Pd2BiTe3 [P-3m1], Se substituting for Te, 1 in 18
functional: GGA-PBEsol
density of states N(E) averaged over approximately E_F ± 0.4 eV: 0.480 states/eV per atom

orthorhombic Ni4AlGe [Pmc21], point defect Tl_Al, 1 in 4
functional: rev-vdW-DF2
density of states N(E) averaged over approximately E_F ± 0.4 eV: 0.546 states/eV per atom

tetragonal Zr3In2Al [P4/mmm]
functional: DFT-LDA
density of states N(E) averaged over approximately E_F ± 0.4 eV: 0.710 states/eV per atom

face-centered cubic Co, point defect Hf_Co, 6.25% Hf
functional: LDA (VWN)
density of states N(E) averaged over approximately E_F ± 0.4 eV: 1.219 states/eV per atom
spin polarization near the Fermi level: -50.81 %
total spin magnetic moment of the cell: 21.88 Bohr magnetons
maximum atom-resolved spin moment: 1.690 Bohr magnetons

theta-MnN, point defect Co_Mn, 1 in 16
functional: HSE06 hybrid DFT
density of states N(E) averaged over approximately E_F ± 0.4 eV: 0.172 states/eV per atom
spin polarization near the Fermi level: 16.31 %
total spin magnetic moment of the cell: 2.747 Bohr magnetons
maximum atom-resolved spin moment: 4.077 Bohr magnetons

cubic InNiGe [F-43m], point defect Vac_In^{0}, 24-atom cell
functional: GGA-PBEsol
density of states N(E) averaged over approximately E_F ± 0.4 eV: 0.492 states/eV per atom

tetragonal LaIrAl6 [P4/mmm], point defect Ba_La, 1 in 4
functional: optB88-vdW
density of states N(E) averaged over approximately E_F ± 0.4 eV: 0.337 states/eV per atom

Mg2ScTiRh2Pt2 [P-42m]
functional: SCAN
density of states N(E) averaged over approximately E_F ± 0.4 eV: 0.477 states/eV per atom

tetragonal NpOSe [P4/nmm], point defect Sb_Se, 1 in 8
functional: SOGGA
remark: doubtful
density of states N(E) averaged over approximately E_F ± 0.4 eV: 1.763 states/eV per atom
spin polarization near the Fermi level: 87.36 %

trigonal Ru6Pt [P-3m1], point defect Ni_Pt, 12.5% Ni
functional: GGA-PBEsol
density of states N(E) averaged over approximately E_F ± 0.4 eV: 0.899 states/eV per atom

tetragonal Nb3B2 [P4/mbm], point defect Pb_Nb (12-fold site), 16.7% Pb
functional: DFT-LDA
density of states N(E) averaged over approximately E_F ± 0.4 eV: 0.482 states/eV per atom

monoclinic ordered Zr0.5Ti0.5Se2 [P2/m], point defect C_Se (next to 1 Ti and 2 Zr), 1 in 16
functional: DFT-LDA
density of states N(E) averaged over approximately E_F ± 0.4 eV: 0.326 states/eV per atom

Co5Ni3Ag2 [P3m1], Cd substituting for Ag (next to 6 Ag, 3 Co and 3 Ni), 25% Cd
functional: WC
density of states N(E) averaged over approximately E_F ± 0.4 eV: 1.009 states/eV per atom
spin polarization near the Fermi level: -63.68 %
total spin magnetic moment of the cell: 20.7 Bohr magnetons
maximum atom-resolved spin moment: 1.730 Bohr magnetons

L12 VPd3, point defect Zr_V, 1 in 8
functional: HSEsol
remark: not the ground state; doubtful: the run may have ended in a false, metastable or unconverged electronic or spin state
density of states N(E) averaged over approximately E_F ± 0.4 eV: 0.431 states/eV per atom
spin polarization near the Fermi level: 48.86 %
total spin magnetic moment of the cell: 11.79 Bohr magnetons
maximum atom-resolved spin moment: 1.984 Bohr magnetons

monoclinic Pt4Pd3Sb [C2/m], point defect Pb_Sb, 1 in 4
functional: r2SCAN+rVV10+SOC
remark: doubtful: the k-mesh, or the interpolation on it, may be too coarse
density of states N(E) averaged over approximately E_F ± 0.4 eV: 0.908 states/eV per atom

trigonal TiTaNbMo6 [P312]
functional: r2SCAN meta-GGA
density of states N(E) averaged over approximately E_F ± 0.4 eV: 0.679 states/eV per atom
ΔH_mix relative to TiTa2Mo6 (P-31m) and TiNb2Mo6 (P-31m): 0.284 meV per atom

cubic Zr6AuAg [Pm-3], point defect Ni_Ag, 1 in 4
functional: GGA-PBEsol
density of states N(E) averaged over approximately E_F ± 0.4 eV: 1.109 states/eV per atom

La2Ir4GaSi3 [P-4m2], neutral Si vacancy (5-fold site), 30-atom cell
functional: HSE06 hybrid DFT
density of states N(E) averaged over approximately E_F ± 0.4 eV: 0.361 states/eV per atom

rhombohedral V2Ta3Nb2C7 [R3m]
functional: GGA-PBEsol
density of states N(E) averaged over approximately E_F ± 0.4 eV: 0.391 states/eV per atom
modulus of rigidity (Hill average): 216.2 GPa
VRH Young's modulus: 531.0 GPa
elastic modulus C11: 598.7 GPa
elastic modulus C12: 162.3 GPa
elastic modulus C13: 214.1 GPa

tetragonal LaPd5Al2 [I4/mmm], point defect Vac_La^{0}, 32-atom cell
functional: r2SCAN meta-GGA
density of states N(E) averaged over approximately E_F ± 0.4 eV: 0.328 states/eV per atom

cubic V6IrGa [Pm-3]
functional: r2SCAN+SOC
density of states N(E) averaged over approximately E_F ± 0.4 eV: 0.886 states/eV per atom

Si5C [Cmc21], neutral C vacancy, 60-atom cell
functional: r2SCAN meta-GGA
density of states N(E) averaged over approximately E_F ± 0.4 eV: 0.067 states/eV per atom

triclinic SnAsTe3 [P-1], point defect I_Te (4-fold site), 1 in 18
functional: HISS
density of states N(E) averaged over approximately E_F ± 0.4 eV: 0.306 states/eV per atom

cubic V3Fe [Pm-3n]
functional: WC
density of states N(E) averaged over approximately E_F ± 0.4 eV: 0.868 states/eV per atom